Computed values

rev-vdW-DF2 predicts that an ordered monolayer of the amine C12H27N (R-NH2 → RNH2*, R = dodecyl) on (111) face of bare iridium (5.24 × 10¹⁴ molecules/cm², 1 per cell) has a count of tail torsion angles in the gauche state of 0 per cell, an average number of bonds between adsorbate and surface, N<sub>b</sub> of 1 per molecule and an adsorbate–surface N–Ir bond length of 2.18 Å.